tetragonal RhPtB₂ [I4̄m2], 3 GPa by DFT (PBEsol) → DOS within ~0.2 eV of EF 0.480 states/eV per atom, average Fermi velocity 4.772 10⁵ m/s
rhombohedral ordered SnTe₀.₅S₁.₅ [R3̄m] by PBEsol+D3(BJ) → ΔHf -0.4 eV atom⁻¹